Computed values

1. tetragonal ZrZnO₂Se in P4/mmm, in the unit cell of CdZrO₂Se: DFT-LDA average DOS within approximately ±0.2 eV of the Fermi level 0.268 states/eV per atom
2. cubic Al₂Mg in Fd3̄m: GGA-PBEsol average DOS within approximately ±0.2 eV of the Fermi level 0.363 states/eV per atom
3. orthorhombic Al₃GaNi₂ in Pmmm, at a pressure of 3 GPa: GGA-PBE average DOS within approximately ±0.2 eV of the Fermi level 0.492 states/eV per atom
4. PtCu5 in Cmmm, +1% uniaxial strain along [001]: GGA-PBEsol average DOS within approximately ±0.2 eV of the Fermi level 0.318 states/eV per atom, total energy per atom referenced to zero strain 0.395 meV per atom, longitudinal stress in uniaxial tension (+) or compression (−) 1.072 GPa